Simulation summary

Q: What does rev-vdW-DF2 give for the band of the antisymmetric Ge-H stretch of GeH3 bonded to Ge (2 modes per cell) at the reacting site after the step GeH4(g) → GeH3* + H* (at the two atoms of one dimer (bare Ge and bare Ge)) on clean Ge(001)-(2×1) surface (2.6 nm² cell) (remark: the product may have lower forms)?
A: The intensity-weighted mean harmonic frequency is 2053 cm⁻¹.

Q: What does HSE06 on r2SCAN geometries give for an O atom (bonded to 3 In; 3.27 Å from the defect) at interstitial H (charge -1; as H on metal; nearest metals Ga at 1.6 Å, In at 2.9 Å, In at 3.1 Å, Zn at 3.2 Å and In at 3.3 Å) in amorphous In-Ga-Zn oxide (In:Ga:Zn = 10:1:1) (remark: such values missed their lab check; a learned potential made the glass; the structure isn't a minimum in HSE06; usually not the lowest form at this charge)?
A: The ¹⁷O quadrupolar coupling constant C_Q is 6.07 MHz.

Task: estimate the r2SCAN+rVV10 result for an O atom (in C5MoO5; bonded to C; one of 2 alike) of the adsorbed product of the step Mo(CO)6 → Mo(CO)5* + CO* on clean Ta(110) (coverage 0.81 per nm²) (remark: the product may have lower forms).
Answer: bonded O–C distance 1.15 angstrom and height relative to the topmost heavy atom of the surface before adsorption 4.4 angstrom

Task: estimate the DFT-HSE06 result for Bi on Y's site in cubic Y2O3 (space group Ia-3) (charge -1, spin 1/2, on the Y site with 6 O at a mean 2.28 Å, about C3 symmetry, nucleus: O with 4 Y at 2.25 to 2.33 Å, 4.44 Å from the atom with the most spin, mean of 3 alike) (remark: this charge is never the stable one).
Answer: smallest-magnitude principal value of the ¹⁷O hyperfine tensor -0.60 MHz, ¹⁷O A-tensor eigenvalue of intermediate magnitude -0.63 MHz, ¹⁷O A-tensor eigenvalue of largest magnitude -1.32 MHz and core contribution to the ¹⁷O Fermi contact term 0.10 MHz

Q: What does DFT-r2SCAN give for an O atom (bonded to 3 In; 3.11 Å from the defect) at an O vacancy holding one H (charge -1; as H on metal; the missing O was bonded to 1 In and 2 Ga; nearest metals In at 1.7 Å, Ga at 1.9 Å, Ga at 2.4 Å, In at 3.2 Å and Ga at 3.4 Å) in amorphous In-Ga oxide (In:Ga = 2:1) (remark: not checked against measurements; a learned potential made the glass; it may ionize in a larger cell; metals trap two of the electrons, and in HSE06 such forms are almost never as stable as charge +1; without the cell's charged background, about 0.2 eV higher per unit of positive charge; with the core hole its sign may differ)?
A: The initial-state contribution to the O 1s binding energy shift from the average over O atoms in the defect-free film is -0.21 eV and the initial-state O 1s core-level binding energy shift relative to the same atom in the defect-free structure is 0.03 eV.

Q: What does DFT-PBEsol give for a 3-atom Re cluster on bare monoclinic HfO2(-111) (unreacted with the surface) (remark: the same calculation in r2SCAN+rVV10 missed its lab check; rests on an intact structure that is metastable against reacting with the surface; the flat form isn't level)?
A: The energy of the heaped or upright form relative to the flat-lying form is 0.28 eV.

Q: What does HSE06 on r2SCAN geometries give for a Ga atom (bonded to 4 O; 2.46 Å from the defect) at an O vacancy holding two H (charge 0; as two H on metals; the missing O was bonded to 3 Ga; nearest metals Ga at 1.6 Å, Ga at 2.0 Å, Ga at 2.1 Å, Ga at 3.0 Å and Ga at 3.6 Å) in Ga₂O₃ (amorphous) (remark: such values missed their lab check; a learned potential made the glass)?
A: The C_Q (e²qQ/h) of ⁷¹Ga is -12.7 MHz.

Q: What does r2SCAN-D4//ωB97X-D3(BJ) give for the gas-phase silylation Cu(hfac)(cod) + SiH4 → Cu(SiH3)(cod) + Hhfac (Hhfac: hexafluoroacetylacetone (enol), cod: 1,5-cyclooctadiene, hfac: hexafluoroacetylacetonate) (remark: not checked against measurements)?
A: The enthalpy of reaction at 298 K is 160.0 kJ/mol.

Task: estimate the optB88-vdW on rev-vdW-DF2 geometries result for an ordered monolayer of the carboxylic acid C5H10O2 (R-COOH → RCOO* + H*, R = butyl, H* on a surface anion) on rutile TiO₂, clean (110) surface (5.23 molecules per nm², 2 per cell) (remark: this kind of calculation missed its lab check; sensitive to the slab's thickness; such changes were mostly too negative; not every molecule is bonded to the surface; protons moved, so the layer isn't quite the equation's product).
Answer: work function shift relative to the uncoated surface, from the vacuum potential step in the absence of band bending -2.04 eV

Task: estimate the r2SCAN molecular dynamics result for the recoil ejection of SiCl(OH) from the surface of α-quartz SiO₂(0001) bearing 9.7 geminal silanols/nm² in which 0.7 OH/nm² were exchanged for Cl (kick along the outward normal to the group SiCl(OH) as a whole, which has 2 Si-O bonds to the surface and whose Si lies 1.60 Å below the highest atom, 1.44 nm² cell at 0 K, one trajectory after a recoil of 21.83 eV, the departing fragment being the kicked atoms with any ligands that hung on them, less any that have broken away).
Answer: E⊥ of the departing fragment at 7.49 fs 19.12 eV, E⊥ of the departing fragment at 15.15 fs 14.74 eV, E⊥ of the departing fragment at 24.83 fs 9.97 eV, E⊥ of the departing fragment at 35.63 fs 6.01 eV, E⊥ of the departing fragment at 50.92 fs 3.95 eV and E⊥ of the departing fragment at 68.92 fs 2.38 eV

Task: estimate the DFT-PBEsol result for migration of the C interstitial in zircon (ZrSiO₄) (path: the lowest for long-range travel along one line, charge -2) (remark: a rival form or path lies close; not checked against measurements).
Answer: lowest principal value of the migration dipole tensor, P_saddle − ⟨P_ground⟩ with the ground state averaged over its orientations (positive when it dilates the lattice) -21.9 eV, ΔP2 (ΔP1 ≤ ΔP2 ≤ ΔP3), principal values of the saddle-point elastic dipole minus the orientation-averaged ground-state dipole, positive = expansive -8.2 eV and max. principal value of the migration dipole tensor, transition state minus orientational average of the ground state (> 0 for expansion) -1.4 eV

Q: What does B2GP-PLYP-D3(BJ)//ωB97X-D3(BJ) give for the gas-phase dissociative electron attachment e⁻ + Hf(NMe2)3(OSiH3) → Hf(NMe2)2(OSiH3)⁻ + NMe2 (remark: not checked against measurements)?
A: The 0 K thermochemical threshold energy is 3.79 eV.

Task: estimate the PBEsol ΔSCF on r2SCAN+rVV10 geometries result for a surface Mo atom (bonded to H and 10 Mo, and to C of the adsorbate; level with the adsorbate-free surface's top heavy atom; one of 3 alike) beside intact adsorbed Hf(MeCp)2Me(OMe) on clean Mo(110) (coverage 0.65 per nm²) (remark: its lab check passed, but had no case like this; partly dissociated, with a bond stretched by over 18%; at best metastable, as a reacted form is lower).
Answer: EB(Mo 3d5/2) (EF = 0, calibrated to one experimental line) 227.66 eV and Mo 3d5/2 CLS relative to the substrate component -0.23 eV

Task: estimate the HSE06 (relaxed in HSE06) result for interstitial O₂ in a-InGaZnO with In:Ga:Zn = 1:3:2 (mean over sites beside voids) (remark: a learned potential made the glass; not checked against measurements; it may sooner change its charge at most sites; a lower hop is often missed; one hop doesn't show how mobile it is; the sites that gave a value needn't be typical).
Answer: lowest single-hop diffusion barrier for O₂ (q = 0) 1.82 eV

Task: estimate the DFT-r2SCAN result for the Sigma 5 (310)[001] symmetric tilt GB in fcc copper (pulled along its normal at 0 K with the lateral lattice held, 40-site bicrystal 3.6 Å across at its narrowest with boundaries 12 Å apart, 520 eV cutoff, strain counted from the clean bicrystal's length, tension positive) (remark: not fully relaxed).
Answer: normal stress σn (ε = 16.5%) 11.9 GPa, normal stress σn (ε = 18%) 11.4 GPa, normal stress σn (ε = 21%) 11.2 GPa and normal stress σn (ε = 24%) 10.5 GPa

Task: estimate the RPBE//rev-vdW-DF2 result for the reaction Mo(NH2)I4* → MoI4* + NH2* on Mo/N-terminated β-Mo2N(001) (remark: close to its periodic image, so may depend on the cell's size; only an estimate, as no saddle converged; a reactant or product has no intact minimum; further bonds break past the saddle).
Answer: activation barrier relative to the adsorbed reactant 0.77 eV

Q: What does r2SCAN-D4/SMD//B3LYP-D4 give for the aqueous cleavage of the Si-O bond of Si(OH)3-OSiH3 (a cluster model of SiO2) by H3PO4 with H3O⁺ (3 further explicit waters, etchant at 1 mol/L, its parts already together, an alternative to the lowest path found, associative path) (remark: this method missed its lab check)?
A: The activation free energy at 25 °C (largest rise from the reactants or any earlier minimum) is 77.9 kJ/mol.

Q: What does RPBE on rescaled r2SCAN geometries give for interstitial B in TaN (space group P-62m) (most stable site, B taken from B2H6 with release of H2) (remark: not checked against measurements)?
A: The solution energy without ZPE correction is 3.23 eV and the E_sol incl. r2SCAN ZPE is 2.93 eV.

Q: What does DD-r2SCAN give for a Ge_Si-V_Si pair in 4H-SiC (on the hexagonal site of Si and the hexagonal site of Si, net spin 3 μB at charge -1 and 2 μB at charge -2, in a metastable form at charge -2) (remark: the spin is unsure; the pair isn't bound at some charges)?
A: The offset ΔQ of the potential energy curve minima for charge states -1 and -2 is 0.83 amu^½ Å and the largest atomic displacement between the -1 and -2 charge states is 0.07 angstrom.

Task: estimate the r2SCAN on r2SCAN+rVV10 geometries result for a surface O atom (bonded to 2 Zr, and to Hf of the adsorbate; 0.2 Å below the adsorbate-free surface's top heavy atom; O-Zr 2.05 to 2.13 Å, O-adsorbate Hf 2.04 Å; one of 2 alike) beside the adsorbed product of the step O-H* + O-Hf(C5H5)(NMe2)2* → (O)2Hf(C5H5)(NMe2)* + HNMe2 (earlier: HfCp(NMe2)3 binds at O-H and loses NMe2 as HNMe2) on OH-terminated m-ZrO₂(001) (7.5 bridging OH nm⁻²) (coverage 0.93 per nm²) (remark: the product may have lower forms).
Answer: ground-state partial charge on O from Bader analysis -1.27 e, final-state partial charge on O from Bader analysis, including the charge of the core hole -0.79 e and highest minus lowest initial-state O 1s core-level shift (CLS) among like atoms 0.12 eV

Task: estimate the DFT-r2SCAN result for a Kᵢ center in YAG (Al₅Y₃O₁₂) (space group Ia-3d, cubic).
Answer: Q_Bader(K), q = +1 0.71 e

Task: estimate the r2SCAN+rVV10 result for zinc- and titanium-codoped wurtzite AlN, with 8.33% and 8.33% of cation sites occupied, respectively ((0001) film at -3% biaxial strain, one quasi-random Al40Zn4Ti4N48 cell, uniform polarization reversal through the layered hexagonal structure).
Answer: VTS per cation 18.71 Å^3, transition-state c/a ratio 1.533 and theoretical energy gap (at the transition state) 1.60 eV

Q: What does r2SCAN+rVV10 give for one Ar atom on free-standing monolayer 1H-MoS2 with one Mo vacancy (at the transition state for passing through)?
A: The aperture widening (mean in-plane retreat of the nearest Mo atoms from the guest) is 0.13 angstrom.

Q: What does r2SCAN+rVV10 give for the added Ni atom (originally bonded to 4 Cl) carrying 2 Br (the surface has 2 Cl fewer) on NiCl₂(10-14) with one added NiCl₂ unit (1.44 nm² cell)?
A: The QTAIM charge of the Ni atom is 0.99 e, the total Bader charge on the ligands is -0.92 e, the outward displacement of the Ni atom is 0.36 angstrom, the minimum bond length of the Ni atom to the surface is 2.18 angstrom and the number of surface bonds retained by the Ni atom is 2.